Computed values

monoclinic HfO₂, copper atom occupying a hafnium lattice site (Cu_Hf), charge -2, spin 1/2, about C1 symmetry, nucleus: O with 4 Hf at 2.12 to 2.25 Å, 4.4 Å from the atom with the most spin; DD-PBE0 on HSE06 geometries; isotropic ¹⁷O hyperfine coupling a: -2.42 MHz; axial ¹⁷O hyperfine coupling b (A∥ = a + 2b): -0.93 MHz; quadrupole coupling eQVzz/h of ¹⁷O: -0.75 MHz; net spin on the atom (in its Voronoi cell): 0.005 electrons
MgO, magnesium vacancy complexed with an oxygen vacancy (V_Mg–V_O), charge -1, spin 1/2, about C4v symmetry, nucleus: O with 6 Mg at 2.09 to 2.12 Å, 3.59 Å from the atom with the most spin, mean of 4 alike; HSE06 hybrid DFT; isotropic ¹⁷O hyperfine coupling a: -1.11 MHz; axial ¹⁷O hyperfine coupling b (A∥ = a + 2b): -0.12 MHz; quadrupole coupling eQVzz/h of ¹⁷O: 0.03 MHz; net spin on the atom (in its Voronoi cell): 0.000 electrons
wurtzite ZnO in P63mc, Cu on Zn's site next to a vacancy of Zn, charge +1, spin 2, about C1 symmetry, nucleus: O with 3 Zn at 1.90 to 1.91 Å, 3.77 Å from the atom with the most spin; PBEsol on HSE06 geometries (remark: the ground state is unsure; sensitive to the k-mesh); isotropic ¹⁷O hyperfine coupling a: -1.27 MHz; axial ¹⁷O hyperfine coupling b (A∥ = a + 2b): -3.57 MHz; quadrupole coupling eQVzz/h of ¹⁷O: 1.77 MHz; net spin on the atom (in its Voronoi cell): 0.117 electrons
anatase TiO₂ in I4₁/amd, No. 141, iron atom occupying a titanium lattice site (Fe_Ti), charge 0, spin 2, about D2d symmetry, nucleus: O with 2 Ti at 1.91 to 1.95 Å and 1 Fe at 1.96 Å, 1.96 Å from the atom with the most spin, mean of 4 alike; HSE06 hybrid DFT; isotropic ¹⁷O hyperfine coupling a: -13.8 MHz; axial ¹⁷O hyperfine coupling b (A∥ = a + 2b): -1.34 MHz; quadrupole coupling eQVzz/h of ¹⁷O: -2.85 MHz; field-gradient asymmetry η: 0.20; net spin on the atom (in its Voronoi cell): 0.073 electrons; net s spin on the atom (in its PAW sphere): 0.006 electrons
tetragonal SrTiO₃, strontium vacancy complexed with an interstitial hydrogen atom (V_Sr–Hᵢ), charge 0, spin 1/2, about C1 symmetry, nucleus: O with 2 Ti at 2.06 to 2.09 Å and 2 Sr at 2.69 to 2.78 Å, with the most spin; DD-PBE0 on HSE06 geometries (remark: this charge is never the stable one; some of the distortion may be the host's own); isotropic ¹⁷O hyperfine coupling a: -36.5 MHz; axial ¹⁷O hyperfine coupling b (A∥ = a + 2b): -110 MHz; quadrupole coupling eQVzz/h of ¹⁷O: -12.6 MHz; net spin on the atom (in its Voronoi cell): 0.739 electrons
monoclinic ZrO₂, oxygen vacancy (V_O), charge -1, spin 1/2, on the O site with 4 Zr at a mean 2.21 Å, about C1 symmetry, nucleus: O with 3 Zr at 2.05 to 2.14 Å, 5.2 Å from the atom with the most spin; HSE06 hybrid DFT; isotropic ¹⁷O hyperfine coupling a: -6.21 MHz; axial ¹⁷O hyperfine coupling b (A∥ = a + 2b): -0.60 MHz; quadrupole coupling eQVzz/h of ¹⁷O: -0.78 MHz; field-gradient asymmetry η: 0.52; net spin on the atom (in its Voronoi cell): 0.005 electrons; net s spin on the atom (in its PAW sphere): 0.001 electrons
bixbyite In₂O₃ in Ia-3, No. 206, nitrogen atom occupying an oxygen lattice site complexed with a silicon atom occupying an indium lattice site (N_O–Si_In), charge +1, spin 1/2, on the In site with 6 O at a mean 2.19 Å, about C1 symmetry, nucleus: O with 4 In at 2.16 to 2.18 Å, 2.77 Å from the atom with the most spin; DD-PBE0 on HSE06 geometries (remark: this charge is never the stable one); isotropic ¹⁷O hyperfine coupling a: -8.79 MHz; axial ¹⁷O hyperfine coupling b (A∥ = a + 2b): -4.63 MHz; quadrupole coupling eQVzz/h of ¹⁷O: 1.12 MHz; net spin on the atom (in its Voronoi cell): 0.025 electrons
beta-Ga₂O₃ in C2/m, No. 12, arsenic atom occupying an oxygen lattice site (As_O), charge 0, spin 1/2, on the O site with 3 Ga at a mean 1.91 Å, about Cs symmetry, nucleus: O with 3 Ga at 1.86 to 1.95 Å, 2.81 Å from the atom with the most spin, mean of 2 alike; r2SCAN on HSE06 geometries (remark: this charge is never the stable one; in a test radical the isotropic part was over 25% off the all-electron value); isotropic ¹⁷O hyperfine coupling a: -44.8 MHz; axial ¹⁷O hyperfine coupling b (A∥ = a + 2b): -10.5 MHz
monoclinic InGaZnO₄ in P2/m, No. 10, cobalt atom occupying a gallium lattice site (Co_Ga), Ga and Zn ordered in rows, charge 0, spin 2, about Cs symmetry, nucleus: O with 1 Co at 1.87 Å, 1 Ga at 1.89 Å and 1 Zn at 2.01 Å, 1.87 Å from the atom with the most spin, mean of 2 alike; PBEsol on HSE06 geometries; isotropic ¹⁷O hyperfine coupling a: -15.0 MHz; axial ¹⁷O hyperfine coupling b (A∥ = a + 2b): -2.52 MHz; quadrupole coupling eQVzz/h of ¹⁷O: 3.88 MHz; net spin on the atom (in its Voronoi cell): 0.233 electrons
alpha-Al₂O₃, aluminum vacancy (V_Al), charge +2, spin 3/2, about C1 symmetry, nucleus: O with 4 Al at 1.86 to 1.98 Å, 2.3 Å from the atom with the most spin; r2SCAN on HSE06 geometries (remark: a lower, rearranged state exists; the state is in doubt; in a test radical the isotropic part was over 25% off the all-electron value); isotropic ¹⁷O hyperfine coupling a: -10.4 MHz; axial ¹⁷O hyperfine coupling b (A∥ = a + 2b): -7.64 MHz
monoclinic HfZrO₄ in Pc, No. 7, titanium atom occupying a hafnium lattice site (Ti_Hf), polar orthorhombic phase, Hf and Zr in alternate (001) planes, charge -1, spin 1/2, about C1 symmetry, nucleus: O with 2 Zr at 2.12 to 2.24 Å, 1 Ti at 2.14 Å and 1 Hf at 2.21 Å, 2.14 Å from the atom with the most spin; HSE06 hybrid DFT; isotropic ¹⁷O hyperfine coupling a: 2.31 MHz; axial ¹⁷O hyperfine coupling b (A∥ = a + 2b): -1.84 MHz; quadrupole coupling eQVzz/h of ¹⁷O: -0.78 MHz; field-gradient asymmetry η: 0.38; net spin on the atom (in its Voronoi cell): 0.015 electrons; net p spin on the atom (in its PAW sphere): 0.001 electrons
α-quartz SiO2 in P3221, C on Si's site next to C on Si's site, charge +1, spin 1/2, about C1 symmetry, nucleus: O with 2 Si at 1.61 Å, 2.61 Å from the atom with the most spin; PBEsol on HSE06 geometries; isotropic ¹⁷O hyperfine coupling a: 0.78 MHz; axial ¹⁷O hyperfine coupling b (A∥ = a + 2b): -11.7 MHz; quadrupole coupling eQVzz/h of ¹⁷O: -4.81 MHz; net spin on the atom (in its Voronoi cell): 0.067 electrons